First-principles data

(101) surface of α-cristobalite SiO2 with 4.9 Q³ silanols/nm², band of the C-H stretch of CH bonded to two C and Ir (4 modes per cell) at the reacting site after the step O-H* + Ir(MeCp)(chd) → O-Ir(chd)* + MeCpH (chd = 1,3-cyclohexadiene), 1.6 nm² supercell
functional: rev-vdW-DF2
remark: the product may have lower forms
avg. bond length (stretching bonds): 1.095 Å

hydroxylated α-Al2O3(0001), with 15.3 bridging OH per nm², band of the antisymmetric C-H stretch of CH3 bonded to N (the higher in wavenumber of 2 such; 2 modes per cell) at the reacting site before the step O-H* + O-SiMe2(NMe2)* → (O)2SiMe2* + HNMe2 (earlier: SiMe2(NMe2)2 binds at O-H and loses NMe2 as HNMe2), 1.4 nm² cell
functional: PBEsol
avg. bond length (stretching bonds): 1.102 Å

β-Si3N4(0001) with 6.0 OH and 6.0 NH per nm², band of the antisymmetric Si-C stretch of CH3 bonded to Si (mixed with the rock of CH3 bonded to Si; one mode per cell) at the reacting site after the step O-H* + SiMe3(NMe2) → O-SiMe3* + HNMe2, 1.5 nm² cell
functional: PBEsol
remark: the product may have lower forms
avg. bond length (stretching bonds): 1.864 Å

amorphous InGaZnO4 with 6.9 OH/nm², band of the O-H stretch of weakly hydrogen-bonded OH bonded to Ga (one mode per cell) at the reacting site before the step O-H* + SiMe3(NMe2) → O-SiMe3* + HNMe2, 1.2 nm² supercell
functional: r2SCAN+rVV10
remark: one small patch, and a learned potential made the glass
avg. bond length (stretching bonds): 0.969 Å
Cartesian harmonic force constant k coupling the two atoms along their bond: 47.1 eV/Å²
H···O H-bond distance: 2.21 Å

hydroxylated monoclinic HfO2(001), with 7.6 bridging OH per nm², band of the O-H stretch of hydrogen-bonded OH bonded to two Hf (the higher in wavenumber of 2 such; one mode per cell) at the reacting site after the step O-H* + MoO2Cl2 → O-MoO2Cl* + HCl, 1.1 nm² cell
functional: PBEsol
remark: the product may have lower forms
avg. bond length (stretching bonds): 1.009 Å

p(2×2)-O on Ru(0001) at a quarter monolayer in hcp hollows, band of the Ru-C stretch of CH bonded to two C and Ru (mixed with the skeletal bend at CH bonded to two C and Ru; one mode per cell) at the reacting site after the step RuCp2 → Ru(C5H5)* + C5H5*, 1.0 nm² supercell
functional: PBEsol
remark: the product may have lower forms
avg. bond length (stretching bonds): 2.160 Å

clean Si(111)-2×2 with adatoms, band of the symmetric As-H stretch of AsH2 bonded to Si (one mode per cell) at the reacting site after the step AsH3(g) → AsH2* + H* (at an adatom and the nearest rest atom (bare Si and bare Si)), 1.5 nm² cell
functional: PBEsol
remark: the product may have lower forms
avg. bond length (stretching bonds): 1.532 Å

bare Rh(111), band of the symmetric Rh-N stretch of N bonded to two C and two Rh (mixed with the motion of the slab's own bonds; one mode per cell) at the reacting site after the step SiMe3(NMe2) → SiMe3* + NMe2*, 1.0 nm² cell
functional: r2SCAN+rVV10
remark: the product may have lower forms
avg. bond length (stretching bonds): 2.085 Å
Cartesian harmonic force constant k coupling the two atoms along their bond: 5.9 eV/Å²
contribution of the assigned motion to the band: 30 %

adsorbate-free Mo(110), band of the Mo-N stretch of NH2 bonded to Mo and N (mixed with the skeletal bend at NH bonded to two Mo and N; antisymmetric Mo-N stretch of NH bonded to two Mo and N; one mode per cell) at the reacting site after the step N2H4 → NHNH2* + H* (N2H4 dissociates at a bond to H), 1.1 nm² supercell
functional: r2SCAN+rVV10
remark: the product may have lower forms
avg. bond length (stretching bonds): 2.274 Å
Cartesian harmonic force constant k coupling the two atoms along their bond: 5.1 eV/Å²
contribution of the assigned motion to the band: 29 %

AlN(10-10), with one OH on each top Al and one H on each top N, band of the O-H stretch of hydrogen-bonded OH bonded to Al and Hf (one mode per cell) at the reacting site after the step O-H* + HfCl4 → O-HfCl3* + HCl, 0.9 nm² cell
functional: HSE06-D3(BJ)
remark: the product may have lower forms
avg. bond length (stretching bonds): 0.976 Å

Ge(100)-(2×1), with one SH and one H on each dimer, and every SH on the same side of the row, band of the S-H stretch of weakly hydrogen-bonded SH bonded to Ge (mixed with the S-H stretch of SH bonded to Ge; one mode per cell) at the reacting site before the step S-H* + Hf(NMe2)4 → S-Hf(NMe2)3* + HNMe2, 1.3 nm² cell
functional: r2SCAN+rVV10
avg. bond length (stretching bonds): 1.346 Å
Cartesian harmonic force constant k coupling the two atoms along their bond: 24.7 eV/Å²
contribution of the assigned motion to the band: 50 %
H···S H-bond distance: 2.90 Å

adsorbate-free Ir(111), band of the O-H stretch of weakly hydrogen-bonded OH bonded to two Ir (one mode per cell) at the reacting site after the step H2O → OH* + H* (H2O dissociates at a bond to H), 1.0 nm² supercell
functional: PBEsol
remark: the product may have lower forms
avg. bond length (stretching bonds): 0.988 Å